The recoil ejection of NH from the surface of β-Si3N4(0001) with 6.0 Cl and 6.0 NH per nm² (kick along the outward normal to the group NH as a whole, which has 2 N-Si bonds to the surface and whose N lies 1.88 Å below the highest atom, 1.50 nm² cell at 0 K, one trajectory after a recoil of 11.86 eV) was studied in r²SCAN molecular dynamics, where its rise of the NH (at 4.51 fs) equals 0.54 Å, its rise of the NH (at 9.86 fs) equals 1.05 Å, its rise of the NH (at 17.16 fs) equals 1.55 Å, its rise of the NH (at 27.68 fs) equals 2.03 Å, its rise of the NH (at 42.75 fs) equals 2.51 Å and its rise of the NH (at 85.84 fs) equals 3.01 Å.